DFT results

[HSE06] boron nitride (BN) [F-43m, no. 216], aluminum-for-boron substitution (AlB), uncharged: distance from Al to N (the 4 nearest N) = 1.74 Å, stretching force constant between Al and N (the 4 nearest N) = 23.3 eV/Å²